- CH3CH(CH3)N* → CH3C(CH3)N* + H* on the Al-terminated NiAl(100) surface: rev-vdW-DF2 (remark: not checked against measurements) energy change of the surface reaction, each species adsorbed on its own -0.41 eV
- HCHO* → HCO* + H* on Mo(110) precovered with 1.8 CH2CHCHCH2/nm², 1.12 nm² cell: rev-vdW-DF2 (remark: not checked against measurements; the layer has a lower arrangement that the search missed) energy change of the surface reaction, each species adsorbed on its own -0.57 eV
- the reaction Al(N(CH3)2)3F* → Al(N(CH3)2)3* + F* on Al-terminated D023-ZrAl3(110): optB88-vdW//rev-vdW-DF2 (remark: this method puts whole depositions too far uphill) energy change of the surface reaction, each species adsorbed on its own -0.13 eV
- non-crystalline Ta3N5, reaction Ta-N + HCl → Ta-Cl + H-N of one molecule with one Ta-N bond, lowest found in a search over such bonds: r2SCAN+rVV10 (remark: this method missed its lab check on reaction energies; a learned potential made the glass; the search is unsure in glasses with a metal; the attacked bond doesn't fully break) net reaction energy E_rxn (reference: molecule in vacuum and empty glass matrix, negative values favorable) -1.15 eV
- fragmentation of adsorbed Si3H8 into adsorbed SiH3SiHSiH3 and one hydrogen adatom on the Si-terminated (112) face of tetragonal WSi2 with silicon predeposited at an areal density of 14.5 atoms/nm², 1.24 nm² cell: r2SCAN+rVV10//rev-vdW-DF2 (remark: not checked against measurements; the surface itself rearranges; the layer rearranges into a lower form than its reference; an adsorbed state may be short-lived; the search may have missed a lower arrangement of the layer) energy change of the surface reaction, each species adsorbed on its own -1.41 eV
- the reaction Hf(CH3O)(MeCp)2(CH3)* + H* → Hf(MeCp)2(CH3)* + CH3OH* on Hf/N-terminated HfN(100): optB88-vdW//rev-vdW-DF2 (remark: this method puts whole depositions too far uphill) energy change of the surface reaction, each species adsorbed on its own 1.83 eV
- the reaction HCOOH* → CHOH* + O* on Rh(111) precovered with 2.5 Me-amd per nm², 1.57 nm² cell, Me-amd: N,N'-dimethylacetamidinate: optB88-vdW//rev-vdW-DF2 (remark: not checked against measurements) energy change of the surface reaction, each species adsorbed on its own 0.26 eV
- reaction CH3CHCH2* → CH2CHCH2* + H* on Si-terminated IrSi(011) (axes b < a < c) precovered with 5.1 Cl per nm², 1.57 nm² cell: r2SCAN+rVV10//rev-vdW-DF2 (remark: not checked against measurements) energy change of the surface reaction, each species adsorbed on its own -0.28 eV
- reaction Cu(CH3C(O)CHC(CH2)O)(P(CH3)3)* → Cu(P(CH3)3)* + CH3C(O)CHC(CH2)O* on Al/Cu-terminated η2-CuAl(001) (axes b < c < a): optB88-vdW//rev-vdW-DF2 (remark: this method puts whole depositions too far uphill; a bond is so stretched that an adsorbate may be little more than its pieces) energy change of the surface reaction, each species adsorbed on its own -0.32 eV
- Co(0001) whose terrace holds 1.2 F atoms per nm², etch step *Co + *F → CoF(g) (the Co is an adatom, and takes F from the terrace), 0.84 nm² cell: r2SCAN+rVV10 (remark: not checked against measurements; the open-shell product is less sure) overall reaction energy to the desorbed products 3.72 eV, ΔE_des of the gaseous product 3.71 eV
- reaction CH3OH* → CH3* + OH* on Ru(0001) precovered with 5.9 CH3 per nm², 1.02 nm² cell: optB88-vdW//rev-vdW-DF2 (remark: not checked against measurements) energy change of the surface reaction, each species adsorbed on its own -0.74 eV
- O loss from HCO* to give CH* and O* on the Si-terminated (110) facet of Mo3Si already carrying 17.7 Si adatoms per nm², 1.35 nm² cell: r2SCAN+rVV10//rev-vdW-DF2 (remark: not checked against measurements; the surface itself rearranges; an adsorbed state may be short-lived; the search may have missed a lower arrangement of the layer) energy change of the surface reaction, each species adsorbed on its own -2.06 eV
- F elimination from adsorbed SiF2N(CH3)2 to adsorbed SiFN(CH3)2 on Si-terminated ZrSi2(021) (lattice axes c < a < b): RPBE//rev-vdW-DF2 (remark: not checked against measurements) energy change of the surface reaction, each species adsorbed on its own 0.10 eV
- decomposition of surface-bound Cu(cyclo-CCHCHCHCH) to adsorbed Cu and adsorbed cyclo-CCHCHCHCH on copper (111): r2SCAN+rVV10//rev-vdW-DF2 (remark: this method puts whole depositions too far uphill; an adsorbate's ring lies on the surface, and has nearly left its metal) energy change of the surface reaction, each species adsorbed on its own 0.71 eV
- transfer of one chlorine atom from SiHCl3* to the surface, leaving SiHCl2*, on CoSi(100) (Co/Si-terminated, 3.4 preadsorbed CO/nm²), 1.17 nm² cell: r2SCAN+rVV10//rev-vdW-DF2 (remark: not checked against measurements; an adsorbed state may be short-lived; the slab's lower magnetic state isn't used) energy change of the surface reaction, each species adsorbed on its own -0.55 eV
- Ge(111) with a single bromine atom chemisorbed on each first-layer germanium atom, etch step (*Ge)3GeBr + HF(g) → (*Ge)2GeBrF + *GeH (HF breaking the Ge-Ge back bond), 1.25 nm² cell: rev-vdW-DF2//r2SCAN+rVV10 (remark: not checked against measurements; other bonds change too; the product probably lies well above its usual form) energy of reaction (infinitely separated reactants to product) 1.53 eV
- pristine β-Si3N4(10-10), etch step HCl(g) → Cl (on 1 Si) + H (on 1 N) (HCl splitting its H-Cl bond, starting over Si and N), 1.32 nm² cell: HSE06-D3(BJ)//r2SCAN+rVV10 (remark: not checked against measurements) energy of reaction (infinitely separated reactants to product) -4.24 eV
- OC(O)CFO(a) → CFC(O)O(a) + O(a) on the Ir(100) facet: rev-vdW-DF2 (remark: not checked against measurements) energy change of the surface reaction, each species adsorbed on its own -0.41 eV
- reaction acac* → CH3C(O)CC(CH3)O* + H* on Co/Si-terminated CoSi2(110), acac: acetylacetonate: rev-vdW-DF2 (remark: not checked against measurements; the surface itself rearranges) energy change of the surface reaction, each species adsorbed on its own 0.21 eV
- zinc-blende ZnS(110) with one H2S per top Zn, two thirds intact and one third split into SH and H, etch step *Zn + *SH + HCl(g) → *Zn-Cl + H2S(g) (HCl turning SH into H2S), 1.22 nm² cell: ωB97M-V//r2SCAN+rVV10 (remark: not checked against measurements; the product is barely a minimum; the reference surface relaxed to a lower form) reaction energy to the adsorbed products, referenced to the separated reactants, excluding desorption 0.09 eV
- non-crystalline HfAl2O5, reaction Hf-O + H2 → Hf-H + H-O of one molecule with one Hf-O bond, mean over 3 typical bonds: PBE0-D3(BJ) on r2SCAN+rVV10 geometries (remark: the same calculation in r2SCAN+rVV10 missed its lab check on reaction energies; a learned potential made the glass; the search is unsure in glasses with a metal; at some sites the attacked bond doesn't fully break) net reaction energy E_rxn (reference: molecule in vacuum and empty glass matrix, negative values favorable) 1.73 eV
- the reaction Al(N(CH3)2)(Cp)* → Al(Cp)* + N(CH3)2* on Al/Ru-terminated RuAl(110): RPBE//rev-vdW-DF2 (remark: this method puts whole depositions too far uphill; an adsorbate's ring lies on the surface, and has nearly left its metal) energy change of the surface reaction, each species adsorbed on its own 0.67 eV
- the reaction Al(N(CH3)2)2I* → Al(N(CH3)2)2* + I* on Al/Cu-terminated θ-CuAl2(101): optB88-vdW//rev-vdW-DF2 (remark: this method puts whole depositions too far uphill) energy change of the surface reaction, each species adsorbed on its own 0.35 eV
- CHCHNH* → CHCHN* + H* on the Al-terminated Ni2Al3(10-11) surface: optB88-vdW//rev-vdW-DF2 (remark: not checked against measurements) energy change of the surface reaction, each species adsorbed on its own 0.02 eV
- H2* + F* ⟶ HF* + H* over the Si termination of HfSi(210) (axes b < c < a): optB88-vdW//rev-vdW-DF2 (remark: not checked against measurements) energy change of the surface reaction, each species adsorbed on its own 1.40 eV
- otherwise unpassivated AlSb(110) surface, reaction H* + H* → H2(g) (recombinative desorption) at two bonded surface atoms (Al-H and Sb-H), 1.61 nm² cell: r2SCAN+rVV10 (remark: not checked against measurements) reaction energy ΔEr to the isolated products 0.09 eV, reaction energy ΔE before by-product desorption, products adsorbed 0.01 eV, energy of desorption of the gaseous product 0.08 eV
- a-SiC:H with 42 at.% H (modeled as Si40C44H60), reaction Si-Si + CH3OH → Si-OCH3 + H-Si of one molecule with one Si-Si bond, at one 2.47 Å bond picked as typical, with the attacked Si bonded to 3 C and 1 Si, and the leaving Si to 3 C and 1 Si at angles of 101°, 110° and 119° to the bond: r2SCAN+rVV10 (remark: this method missed its lab check on reaction energies; the glass is a bond-switching model) net reaction energy E_rxn (reference: molecule in vacuum and empty glass matrix, negative values favorable) 0.42 eV
- unpassivated Si(100) with a p(2×2) buckled-dimer reconstruction, reaction Si2Cl6 → SiCl3* + SiCl3* (dissociative adsorption; SiCl3 = trichlorosilyl), 1.18 nm² cell: HSE06-D3(BJ)//r2SCAN+rVV10 (remark: not checked against measurements) energy change on forming the product from the separated reactants -3.23 eV, reaction energy referenced to the separated reactants, for the most favourable site found -3.33 eV
- the reaction SiF3CH3* → CH3* + SiF3* on Si/Ti-terminated C54-TiSi2(131) (axes a < b < c): optB88-vdW//rev-vdW-DF2 (remark: not checked against measurements) energy change of the surface reaction, each species adsorbed on its own -0.26 eV
- regular-density glassy SiO2 (structure created by bond switching), reaction Si-O + HBr → Si-Br + H-O of one molecule with one Si-O bond, at one 1.61 Å bond picked as typical, with the attacked Si bonded to 4 O, and the leaving O to 2 Si at an angle of 146° to the bond: PBE0-D3(BJ) on r2SCAN+rVV10 geometries (remark: the same calculation in r2SCAN+rVV10 missed its lab check on reaction energies; the glass is a bond-switching model; the attacked bond doesn't fully break) net reaction energy E_rxn (reference: molecule in vacuum and empty glass matrix, negative values favorable) 1.39 eV
- non-crystalline Al2SiO5, reaction Al-O + HCl → Al-Cl + H-O of one molecule with one Al-O bond, mean over 3 typical bonds: r2SCAN+rVV10 (remark: this method missed its lab check on reaction energies; a learned potential made the glass; the search is unsure in glasses with a metal; many such bonds gave no path; at some sites the attacked bond doesn't fully break) net reaction energy E_rxn (reference: molecule in vacuum and empty glass matrix, negative values favorable) 1.50 eV
- SiBr2Cl* dissociation into SiBr2* + Cl* on ScSi(010) (Sc/Si termination, c < a < b setting): rev-vdW-DF2 (remark: not checked against measurements) energy change of the surface reaction, each species adsorbed on its own -1.27 eV